rev-vdW-DF2//r²SCAN+rVV10 gives the reaction HfCp(NMe2)3 → Hf(C5H5)(NMe2)2* + NMe2* (HfCp(NMe2)3 = (cyclopentadienyl)tris(dimethylamido)hafnium) at a full inhibitor layer of trimethylamine (bound by NMe3 → C3H8N* + ½ H2; 3.2 per nm²) on pristine Ru(0001) (1.57 nm² supercell) (remark: not checked against measurements; a product has no bond to the surface, and might desorb; other bonds change too; the inhibitors move aside, over an unknown barrier) an adsorbed-product state energy with respect to the isolated reactants of 1.02 eV.

binary-encounter-Bethe (BEB) theory on Hartree-Fock orbitals with an ωB97M-V threshold predicts that gaseous SnCl4(thf) (name: tetrachloro(tetrahydrofuran)tin) (remark: not checked against measurements) has a maximum of the total ionization cross section σ_ion(E) for electron collisions of 25.8 Å² and an electron energy at the peak of the ionisation cross section of 74 eV.

scalar-relativistic r²SCAN predicts that the N–P pair (neutral atoms, isolated) (spin-polarized (unrestricted), lowest state found) has an expectation value of S² at a separation of 0.35 Å of 2.01, an expectation value of S² at a separation of 0.4 Å of 2.01, an expectation value of S² at a separation of 0.45 Å of 2.01, an expectation value of S² at a separation of 0.5 Å of 2.01, an expectation value of S² at a separation of 0.6 Å of 2.01 and an expectation value of S² at a separation of 0.7 Å of 2.01.

PBEsol ΔSCF on r²SCAN geometries gives an O atom (bonded to 2 W at 2.03 to 2.17 Å and 2 Zr at 2.13 to 2.20 Å; 2.4 Å from the defect's centre; 1.5 Å outside the electrode's outer plane that the polarization points towards) at interstitial H (0.4 Å outside the electrode's outer plane that the polarization points towards) in a stack of slab of orthorhombic Hf0.5Zr0.5O2 between the (001) faces of two tungsten electrodes, with a further 6.0 O atoms per square nanometre (remark: atoms' shifts narrowly missed their lab check; one small model of the interface; the stack has a lower, rebuilt form) an O 1s BE shift vs. the same atom without the defect of -0.15 eV, a contribution of initial-state effects to the oxygen 1s XPS shift compared with the same atom without the defect of -0.15 eV and a final-state term of ΔEB(O 1s) relative to the same atom in the defect-free model of 0.00 eV.

r2SCAN gives N on O's site in amorphous In-Ga oxide (In:Ga = 1:2) (at an O site originally bonded to Ga at 1.88 Å, Ga at 1.91 Å, Ga at 1.95 Å, Fermi level at the conduction band minimum, against ½N2 and ½O2) (remark: a learned potential made the glass; not checked against measurements, and a related check on crystals missed; one site in one model) an energy required to form the defect in charge state +1 of 5.28 eV and an energy required to form the defect in charge state -1 of 3.49 eV.

DD-RSH-CAM predicts that a N_O center in alpha-SnO (remark: this method missed its lab check) has a highest stable charge state of 0.00 e and a lowest value of q among the stable charge states of -1 e.

PBEsol on HSE06 geometries gives a Fe_Ga center in InGaZnO4 (P2/m) (Ga and Zn ordered in rows, charge +1, spin 2, about Cs symmetry, nucleus: Fe with 5 O at 1.81 to 1.98 Å, part of the defect and with the most spin) (remark: transition-metal guests' couplings missed their lab check; the orbital term is left out, and may be large) an isotropic component of the ⁵⁷Fe A tensor of -14.1 MHz and a ⁵⁷Fe dipolar hyperfine parameter A_dip (A∥ = A_iso + 2A_dip) of -4.09 MHz.

ωB97M(2) with measured sublimation enthalpies gives the reaction IrCp(CO)2(g) + 29/4 O2(g) → Ir(s) + 7 CO2(g) + 5/2 H2O(g) (remark: the same calculation in ωB97M-V missed its lab check) a ΔrH(298 K) of -31.84 eV.

ωB97M-V//ωB97X-D3(BJ) gives the gas-phase reaction MoOCl4 + SiH(OSiH3)3 → MoH(OSi(OSiH3)3)Cl4 (second reactant: a molecular model of a hydride; surface modeled: silica) an Eckart tunnelling factor κ at 100 °C for the highest TS of 1.1, an Eckart tunnelling factor κ at 200 °C for the highest TS of 1, an Eckart tunnelling factor κ at 300 °C for the highest TS of 1 and an Eckart tunnelling factor κ at 400 °C for the highest TS of 1.

ωB97M-V/C-PCM//B3LYP-D4 predicts that Ge–Ge bond cleavage by water in the Ge cluster model GeH(OH)2-GeH3 in the aqueous phase (in pure water, 3 extra waters treated explicitly, associative pathway other than the most favorable one found) (remark: this method missed its lab check; ωB97M-V's barriers for Ge and SiGe are far above those from measured etch rates) has an overall free-energy barrier ΔG‡ (25 °C, largest climb from the reactants or any earlier minimum) of 149.4 kJ mol⁻¹.

ωB97M-V/SMD//B3LYP-D4 with 12 explicit outer waters and a learned potential's vibrations gives the aqueous conversion of [Hf(HPO4)(OH)2(H2O)3] (pentagonal bipyramidal, singlet, ligand bound by 2 phosphoryl O, protonated at phosphoryl O) to [Hf(H2PO4)(OH)3(H2O)2] (octahedral, singlet, ligand bound by 1 phosphoryl O, protonated at phosphoryl O ×2) (balanced by liquid water; ligand, in any protonation state: phosphate) (remark: not checked against measurements; unsure by about 10 kJ/mol) a ΔG° at 25 °C of 15.0 kJ mol⁻¹.

HSE06 ΔSCF on r²SCAN geometries predicts that the (Mg_Si + Vac_N) complex in β-Si3N4 (charge +1, on the N site with 3 Si at 1.73 Å, atom: Si with 3 N at 1.66 Å, 2.5 Å from the defect) (remark: such values missed their lab check; the frozen core may make Si's shifts 10 to 20% too large) has a Si 2p binding energy shift with respect to the pristine bulk of 1.52 eV.

rev-vdW-DF2//r²SCAN+rVV10 gives the reaction Al(HCOO)3* → Al vacancy + Al(HCOO)3(g) at a top Al atom (originally bonded to 5 F) on α-AlF3(01-12) (CN = 5 site) (1.92 nm² surface cell) (remark: not checked against measurements; a state may be metastable) a ΔE_des of the etch product of 4.33 eV.

transition-state theory on rev-vdW-DF2//r²SCAN+rVV10 (no better than guessing on published processes) gives the initial uptake of HfCl4 after the inhibitor acetylacetone (enol) (100 Pa; a full layer wherever it stays) on Cu(111) (clean) vs. a-SiO2 (4.1 OH nm⁻²) (precursor partial pressure 10 Pa) (remark: this method missed its lab check on sticking probabilities; first steps on ideal surfaces, not a film's selectivity; one patch of a glass that a learned potential made; the limits are for a further step that takes 1 s or no time; the slab has a lower form; this approach missed its lab check on selectivity; uptake on Cu(111) may be too high) a lower limit of log_10[R_uptake(Cu(111))/R_uptake(SiO2)] at 150 °C of -8.7, a lower limit of log_10[R_uptake(Cu(111))/R_uptake(SiO2)] at 250 °C of -9.8, a lower limit of log_10[R_uptake(Cu(111))/R_uptake(SiO2)] at 350 °C of -10.1, an upper limit of log10(R_Cu(111)/R_SiO2) for uptake at 150 °C of 0.1, an upper limit of log10(R_Cu(111)/R_SiO2) for uptake at 250 °C of 0.4 and an upper limit of log10(R_Cu(111)/R_SiO2) for uptake at 350 °C of 0.9.

r²SCAN on PBEsol geometries predicts that randomly placed Si atoms on Ru sites in RuSi (Pm-3m) (6.1 per 100 lattice sites, or 12% of the Ru sites) (remark: many defects may have changed form on relaxing; not fully relaxed) has an estimated relative weight of Si states in the Fermi-level PDOS of 26 % and an estimated relative weight of Ru states in the Fermi-level PDOS of 74 %.

r²SCAN + T-matrix and Boltzmann transport predicts that interstitial P in cubic BAs (F-43m) (charge -1, no free-carrier scattering, 1e20 defects/cm³) (remark: this method missed its lab check on dopants that give free carriers) has a relative decrease in lattice thermal conductivity κL at 300 K of 91 % and an additional thermal resistivity at 300 K of 7.2 m K/kW.

HSE06-D3(BJ)//r²SCAN+rVV10 with a ωB97M-V cluster correction predicts that the etch step (*Si)(*SiH)2SiF + HF(g) → (*SiH)2SiF2 + *SiH (HF breaking the Si-Si back bond) on Si(110) with a single hydrogen atom chemisorbed on each first-layer silicon atom (1.25 nm² surface cell) (remark: r2SCAN+rVV10 missed its lab check on barriers) has a reaction barrier measured from the adsorbed initial state of 1.89 eV, a transition-state energy relative to the separated reactants of 1.63 eV and a backward barrier of 2.64 eV.

r2SCAN predicts that an O atom (bonded to 1 In and 2 Zn; to 2 In and 2 Zn without the defect; 2.65 Å from the defect) at an O vacancy (charge +2; the missing O was bonded to 3 In and 1 Zn; nearest metals Zn at 1.9 Å, In at 2.3 Å, In at 2.4 Å, In at 2.6 Å and In at 3.4 Å) in amorphous In-Ga-Zn-O (In:Ga:Zn = 3:1:2) (remark: not checked against measurements; a learned potential made the glass; includes a lasting rearrangement of the glass; without the cell's charged background, about 0.2 eV higher per unit of positive charge; with the core hole its sign may differ) has an initial-state O 1s core-level binding energy shift relative to the O average in the defect-free film of -0.27 eV and an initial-state O 1s core-level shift (CLS) from the same atom's binding energy in the pristine structure of -0.35 eV.

PBEsol gives Al-doped polar orthorhombic (Pca2_1) ZrO2 with Al on 6.25% of cation sites, compensating vacancies on 1.56% and uncompensated vacancies on 1.56% of the O sites (zero stress, one Zr30Al2O62 SQS supercell, coherent switching path through the t-phase) (remark: the same calculation in r2SCAN+rVV10 missed its lab check; real films switch at far lower fields) a forward intrinsic coercive field (maximum-slope estimate from the switching path) of 8.5 MV/cm and a backward-switching intrinsic Ec, from the steepest gradient of the energy–polarization path of 3.9 MV/cm.

optB88-vdW//rev-vdW-DF2 predicts that cyclo[CH(SiI3)CHCHCHCH] on the (111) face of C54 TiSi2, Si-terminated (remark: the same calculation in rev-vdW-DF2 missed its lab check) has an adsorption energy (negative values indicate binding) of -1.13 eV and an E_f (vs. HI(g), SiH4(g), CH4(g), H2(g)) of 2.59 eV.

DD-RSH-CAM gives a P_Se center in 2H-MoSe2 (remark: this method missed its lab check) a highest stable charge state of 0.00 e and a lowest value of q among the stable charge states of -1 e.

r2SCAN predicts that an In atom (bonded to 4 O and 1 H; to 5 O without the defect; 1.96 Å from the defect) at an O vacancy holding one H (charge +1; as H on metal; the missing O was bonded to 3 In and 1 Zn; nearest metals In at 2.0 Å, In at 2.2 Å, Zn at 2.2 Å, In at 2.7 Å and In at 3.5 Å) in amorphous In-Ga-Zn oxide (In:Ga:Zn = 5:1:3) (remark: such values missed their lab check, which had only other elements; a learned potential made the glass; the sign means little, as η is near 1) has a ¹¹⁵In nuclear quadrupole coupling constant (C_Q) of -199 MHz and an electric field gradient asymmetry parameter of 0.97.

scalar-relativistic MP2 predicts that the O–Tc pair (neutral atoms, isolated) (zero of energy at infinitely separated atoms, lowest electronic state obtained) (remark: not checked against measurements) has an interaction energy at a separation of 1.3 Å of 0.036 eV, an interaction energy at a separation of 1.4 Å of -3.098 eV and an interaction energy at a separation of 1.5 Å of -4.548 eV.

r2SCAN gives P at a vacancy trap on the Ru sublattice of RuAl (Pm-3m) (P with 7 Ru and 4 Al neighbors, one Al leaving its site to form the antisite Al_Ru) (remark: rough, from a coarse k-mesh) a trace of the relaxation volume tensor of 0.5 Å³.